DFT results

Crystal, Space group, Method, Hole mass (harmonic mean over directions) [m_e]
trigonal calcium cadmium oxide CaCdO₂, "P3₁21, No. 152", SCAN+rVV10, 3.355